We ran PBEsol ΔSCF on r²SCAN+rVV10 geometries on a Cl atom (bonded to Mo) of intact adsorbed MoO2Cl2 on bare diamond(100) with an (2×1) reconstruction of symmetric dimers (θ = 0.99 nm⁻²) (remark: not checked against measurements; partly dissociated, with a bond stretched by over 18%) and found that its core-level Cl 2p3/2 binding-energy shift (relative to Cl bonded to Mo in gaseous MoO2Cl2) is -2.97 eV.
We ran r²SCAN ΔSCF on r²SCAN+rVV10 geometries on a Cl atom (in BCl2; bonded to B; one of 2 alike) of reacted BCl3 (split into BCl2 (on O) and Cl (on Zn)) on fluorinated wurtzite ZnO(10-10), with 11.9 F per nm² (coverage 0.75 per nm²) (remark: not checked against measurements; the surface is metastable, as it has a lower form; other products may be lower) and found that its core-level Cl 2p3/2 binding-energy shift (relative to Cl bonded to B in gaseous BCl3) is -0.49 eV, its initial-state part of the Cl 2p3/2 shift (relative to Cl bonded to B in gaseous BCl3) is 0.72 eV and its final-state (screening) part of the Cl 2p3/2 shift (relative to Cl bonded to B in gaseous BCl3) is -1.21 eV.
We ran PBEsol ΔSCF on r²SCAN+rVV10 geometries on a Cl atom (bonded to 3 La of the surface) of reacted Si2Cl6 (split into Cl4Si2 (on La and O) and 2 × Cl (on La)) on pristine hexagonal La2O3(0001) (θ = 0.83 nm⁻²) (remark: not checked against measurements; other products may be lower; a little less sure, as it converged slowly) and found that its core-level Cl 2p3/2 binding-energy shift (relative to Cl bonded to Si in gaseous Si2Cl6) is -3.95 eV.
We ran HSE06 ΔSCF on r²SCAN+rVV10 geometries on a Cl atom (bonded to Ta) of intact adsorbed TaCl5 on β-Si3N4(0001) slab terminated by 6.0 NH2 and 6.0 NH per square nanometer of surface (θ = 0.67 nm⁻²) (remark: not checked against measurements; a bond of the surface opens) and found that its core-level Cl 2p3/2 binding-energy shift (relative to Cl bonded to Ta in gaseous TaCl5, a mean over 5 such atoms) is -4.54 eV.
We ran r²SCAN ΔSCF on r²SCAN+rVV10 geometries on a Cl atom (in Cl5W; bonded to W, and to Hf of the surface; one of 2 alike) of reacted WCl6 (split into Cl5W (on Hf and O) and Cl (on Hf)) on clean monoclinic HfO2(-111) slab (θ = 0.76 nm⁻²) (remark: not checked against measurements; other products may be lower) and found that its core-level Cl 2p3/2 binding-energy shift (relative to Cl bonded to W in gaseous WCl6) is -1.59 eV, its initial-state part of the Cl 2p3/2 shift (relative to Cl bonded to W in gaseous WCl6) is -0.74 eV and its final-state (screening) part of the Cl 2p3/2 shift (relative to Cl bonded to W in gaseous WCl6) is -0.85 eV.
We ran r²SCAN ΔSCF on r²SCAN+rVV10 geometries on a Cl atom (bonded to 2 In of the surface) of reacted SiMe3Cl (split into C3H9FSi (with F from the slab, with no bond to the surface) and Cl (on In)) on fluorinated (111) surface of cubic bixbyite In2O3 with 3.4 bridging F atoms per nm² (θ = 0.56 nm⁻²) (remark: not checked against measurements; other products may be lower) and found that its core-level Cl 2p3/2 binding-energy shift (relative to Cl bonded to Si in gaseous SiMe3Cl) is -1.24 eV, its initial-state part of the Cl 2p3/2 shift (relative to Cl bonded to Si in gaseous SiMe3Cl) is 0.61 eV and its final-state (screening) part of the Cl 2p3/2 shift (relative to Cl bonded to Si in gaseous SiMe3Cl) is -1.85 eV.
When a Cl atom (bonded to Si of the surface) of reacted ClF3 (split into Cl (on Si) and 3 × F (on Si)) on Si0.5Ge0.5(100) passivated with OH on the Si end and H on the Ge end of every dimer, switching sides from one dimer to the next in the row (θ = 0.82 nm⁻²) is calculated with HSE06 ΔSCF on r²SCAN+rVV10 geometries (remark: not checked against measurements; one random arrangement of the alloy; other products may be lower), the core-level Cl 2p3/2 binding-energy shift (relative to Cl bonded to 3 F in gaseous ClF3) is -8.73 eV.